Computed values

r2SCAN+rVV10 gives the removal of one surface atom as SiBr2(g) on Si(100)-p(2×2) + 6.8 Br/nm², adsorbed on the bare buckled-dimer surface (1.18 nm² surface cell) (remark: not checked against measurements; an upper bound) a ΔE_rem (minimum over sites found, any ligands supplied by the surface) of 5.60 eV.
rev-vdW-DF2//r2SCAN+rVV10 predicts that the removal of one surface atom as AlCl(g) on Al(100) surface carrying 3.1 adsorbed chlorine atoms per nm², with no termination before adsorption (1.27 nm² surface cell) (remark: not checked against measurements; a rebuilt layer, which a real surface needn't reach; an upper bound) has a ΔE_rem (minimum over sites found, any ligands supplied by the surface) of 1.84 eV.
rev-vdW-DF2//r2SCAN+rVV10 predicts that the removal of one surface atom as Si(g) on bare Si0.5Ge0.5(100), with buckled dimers (p(2×2)) (1.23 nm² surface cell) (remark: not checked against measurements; an upper bound; one random arrangement of the alloy) has a ΔE_rem (minimum over sites found, any ligands supplied by the surface) of 5.21 eV.
r2SCAN+rVV10 predicts that the removal of one surface atom as HfCl4(g) on hydroxylated monoclinic HfO₂(1̄11), with 2.3 terminal OH and 2.3 bridging OH per nm², after replacing 4.6 OH per nm² by Cl (1.31 nm² surface cell) (remark: not checked against measurements; an upper bound) has a ΔE_rem (minimum over sites found, any ligands supplied by the surface) of 8.06 eV.